1. H-elimination step cyclo[CH2CH2CH2CH2CH]* → cyclo[CH2CH2CH2CHCH]* + H* on an Ru(10-15) slab: rev-vdW-DF2 carbon-hydrogen distance in the activated complex (bond being broken) 1.47 angstrom, modulus of the imaginary harmonic frequency of the transition structure on a rigid slab 751 1/cm, transition-state net Bader charge of the adsorbate -0.23 e, zero-point energy contribution to the forward activation barrier -0.09 eV
2. F occupying the oxygen site in amorphous 10:1:1 In-Ga-Zn oxide, on a threefold O site with Ga (1.86, 1.87 Å) and Zn (1.97 Å) neighbors in the defect-free host, Fermi energy at the conduction band edge, with respect to ½F2 and ½O2: HISS (remark: a learned potential made the glass; not checked against measurements; one site in one model) formation energy of the defect in the +1 charge state -1.15 eV
3. tetragonal (P42/nmc) HfO2 with Al on 6.25% of the cation sites and Ta on 6.25% of the cation sites, clamped to the polar phase's (001) plane at 0% biaxial strain, in its own lowest orientation, one quasi-random Hf28Al2Ta2O64 cell: r2SCAN+rVV10 (remark: the tetragonal cell is distorted, and is tetragonal only on average) mean Born charge of aluminum 3.23 e, mean Born charge of hafnium 5.15 e, mean Born charge of tantalum 6.08 e, mean Born charge of oxygen -2.54 e
4. amorphous In-Zn-O with In:Zn = 2:1, O atom (bonded to 2 In and 2 Zn at 1.95 to 2.21 Å), quenched, defect-free, sample ID 1: HSE06 on r2SCAN geometries (remark: such values missed their lab check; a learned potential made the glass; the sign means little, as η is near 1) nuclear quadrupole coupling constant C_Q of ¹⁷O -1.32 MHz
5. AlMe3 adsorbed on AlN(0001), with NH2 on three in four of the top Al atoms and NH3 on the rest, coverage 1.00 per nm², intact: r2SCAN+rVV10 (remark: the slab has an unscreened polarization field) surface preparation energy (distortion to the adsorption geometry) 0.45 eV, adsorbate preparation energy 0.59 eV, adsorbate-surface interaction energy E_int at the adsorbed geometry -2.22 eV, change in nonlocal dispersion energy on adsorption -0.37 eV
6. (111)-oriented SrTiO3/CaHfO3 perovskite superlattice, 3:1 cation layers per repeat, no external stress: HSE06 on r2SCAN+rVV10 geometries (remark: not checked against measurements) E − 0.75 E(perovskite SrTiO3) − 0.25 E(perovskite CaHfO3) 93.7 meV per formula unit
7. electron-induced ion-pair dissociation of gaseous Mo(CO)4(PH3) into CO⁺ and Mo(CO)3(PH3)⁻: r2SCAN-D4//ωB97X-D3(BJ) (remark: not checked against measurements) 0 K thermochemical threshold energy 14.27 eV
8. AuCl(g) + e⁻ → Au⁻(g) + Cl(g): ωB97M-V//ωB97X-D3(BJ) (remark: not checked against measurements; unsure, as CCSD(T) disagrees) 0 K thermochemical threshold energy 1.09 eV
9. pair of neutral O and Ca atoms in vacuum, unrestricted formalism, lowest electronic state obtained: scalar-relativistic PBE0 (remark: unlike r2SCAN's) net number of unpaired spins at a separation of 0.125 Å 2, net number of unpaired spins at a separation of 0.15 Å 2, net number of unpaired spins at a separation of 0.2 Å 2, net number of unpaired spins at a separation of 0.25 Å 2, net number of unpaired spins at a separation of 0.3 Å 2, net number of unpaired spins at a separation of 0.35 Å 2
10. gas-phase reaction ScCl2(NCO) → ScCl2 + NCO: a collision-limit estimate on r2SCAN-D4//PBE0-D3(BJ) (remark: not checked against measurements) upper-limit estimate of log10(k∞ / s⁻¹) at T = 200 °C -36.6, upper-limit estimate of log10(k∞ / s⁻¹) at T = 300 °C -27.0, upper-limit estimate of log10(k∞ / s⁻¹) at T = 400 °C -20.3
11. gaseous Zr(OMe)⁻, triplet, anion of: methoxozirconium: ωB97X-D3(BJ) Hirshfeld charge on Zr -0.65 e, total Hirshfeld charge of the OCH₃ ligand -0.35 e, Zr Hirshfeld spin population 1.97, methoxido ligand spin population from Hirshfeld analysis 0.03
12. alpha-quartz SiO2 (P3221), P on O's site, net spin 0 μB at charge +5 and 1 μB at charge +4: r²SCAN (remark: it has rearranged away from the named sites; an unsure charge correction; such values missed their lab check) Franck–Condon shift dFC in charge state +5, from the geometry of charge state +4 1.62 eV, Franck–Condon shift dFC in charge state +4, from the geometry of charge state +5 2.82 eV